{"formula": "cubic Li2PtH6 (lithium hexahydridoplatinate(IV))", "sg": "Fm-3m", "case": "+3.6% biaxial strain in the (001) plane", "xc": "CHGNet 0.3.0 (machine-learned potential)", "ΔE vs. the undeformed cell [meV/atom]": 1.231, "mean biaxial stress (tension positive) [GPa]": 0.734}
{"formula": "hexagonal SrSn3O4 (strontium tin oxide)", "sg": "P-62c", "xc": "PBEsol+D3(BJ)", "remark": "doubtful: it includes the strain energy of another functional's geometry", "enthalpy of formation [eV per atom]": -1.83}
{"formula": "orthorhombic Al2Ir intermetallic", "sg": "Pmmm", "xc": "HSE12s", "calculated E_gap [eV]": 0.00}
{"formula": "tetragonal SrHg3Ga intermetallic", "sg": "I4mm", "case": "-1.5% uniaxial strain along [100]", "xc": "PBEsol", "volume per atom [Å³/atom]": 24.4}